{"compound": "pristine TiN(100)", "system": "surface Ti atom (bonded to H and 5 N; level with the adsorbate-free surface's top heavy atom) beside the adsorbed product of the step NH3 → NH2* + H* (NH3 dissociates at a bond to H), adsorption density 0.86 nm⁻²", "method": "r²SCAN on r²SCAN+rVV10 geometries", "remark": "the program warned about the relaxation's electronic state; the product may have lower forms", "Bader charge of Ti (ground state) [e]": 1.88, "Bader charge of Ti (with the core hole, counting its charge) [e]": 1.50}
{"compound": "an extra Ti atom in hydrogenated amorphous silicon carbonitride (SiCN:H) with 21% H", "system": "charge +1, mean over cells' lowest sites", "method": "r2SCAN", "remark": "the glass is a bond-switching model; the guest binds to a flaw of the glass in some cells", "Bader charge of Ti [e]": 1.72, "net spin moment [μB]": 1}
{"compound": "Rh", "space_group": "Fm-3m, No. 225", "system": "titanium on a lattice site, 108-atom host supercell", "method": "r2SCAN", "Bader charge of Ti [e]": 1.53, "shortest Ti-Rh distance [Å]": 2.68, "displacement of Ti off the lattice site [Å]": 0.00, "coordination number of Ti": 12, "relaxation volume [Å³]": 1.3, "isotropic value of the elastic dipole tensor [eV]": 2.2}
{"compound": "hydroxylated anatase TiO2(001) slab with 4.7 terminally bound OH per nm² of surface", "system": "Ti atom (in Br2Ti; bonded to 2 Br, and to 2 O of the surface) of the adsorbed product of the step O-H* + O-TiBr3* → (O)2TiBr2* + HBr (earlier: TiBr4 binds at O-H and loses Br as HBr), adsorption density 0.78 nm⁻²", "method": "r²SCAN on r²SCAN+rVV10 geometries", "remark": "the real surface's full reconstruction is left out; the product may have lower forms", "Bader charge of Ti (ground state) [e]": 2.07, "Bader charge of Ti (with the core hole, counting its charge) [e]": 1.82, "adsorbate's gain of Bader electrons with the core hole (which overstates the charge transfer)": 0.64}
{"compound": "a-ZrO2 between two TiN(001) contacts (5.2 extra O/nm²)", "system": "Ti atom (bonded to 5 N at 2.06 to 2.15 Å and 1 O at 2.15 Å; bonded to the added O; 2.2 Å into the electrode from the electrode's outer plane) at interstitial O (2.3 Å into the electrode from the electrode's outer plane) in a stack", "method": "r2SCAN", "remark": "one small model of the interface; includes a wider rearrangement of the stack; atoms move off their sites", "Bader charge of Ti (ground state) [e]": 1.91}
{"compound": "clean C54-TiSi2(001)", "system": "surface Ti atom (bonded to 6 Si, and to N, O and C of the adsorbate; level with the adsorbate-free surface's top heavy atom) beside reacted Co(CO)3(NO) (split into C3CoO3 (on Si and Ti), N (on Si and Ti) and O (on Si and Ti)), adsorption density 0.64 nm⁻²", "method": "r²SCAN on r²SCAN+rVV10 geometries", "remark": "the thin slab distorts; the surface is metastable, as it has a lower form; other products may be lower", "Bader charge of Ti (ground state) [e]": 1.43, "Bader charge of Ti (with the core hole, counting its charge) [e]": 1.03}
{"compound": "fluorinated monoclinic HfO2(-111), with 18.3 F per nm²", "system": "Ti atom (bonded to 4 Cl, and to 2 F of the surface) of intact adsorbed TiCl4, coverage 0.76 per nm²", "method": "r²SCAN on r²SCAN+rVV10 geometries", "remark": "the surface is metastable, as it has a lower form; partly dissociated, with a bond stretched by over 18%; a bond of the surface opens", "Bader charge of Ti (ground state) [e]": 2.10, "Bader charge of Ti (with the core hole, counting its charge) [e]": 1.88, "adsorbate's gain of Bader electrons with the core hole (which overstates the charge transfer)": 0.21}